DFT results

- Ti$_{4}$S$_{4}$Te$_{3}$Se, 2D slab: GGA-PBE (remark: doubtful: it includes the strain energy of another functional's geometry) mixing enthalpy ΔH$_{mix}$ with respect to TiSSe and TiSTe in the same 2D structure 1.533 meV atom⁻¹
- VTa$_{2}$C$_{3}$(010) surface (C2/c), 4.6 Å film: SevenNet-0 (machine-learned potential) γ$_{surf}$ 2.94 J/m^2
- V$_{2}$CSi(11$\bar{2}$0) surface (R$\bar{3}$m), 7.2 Å film: r²SCAN mean density of states in a window of roughly ±0.2 eV centred on E$_{F}$ 0.837 states/eV per atom
- HgZnSeTe (P3m1), (11-20) surface, 6.5 Å film: Stillinger-Weber (force field) γ$_{surf}$ 0.63 J/m^2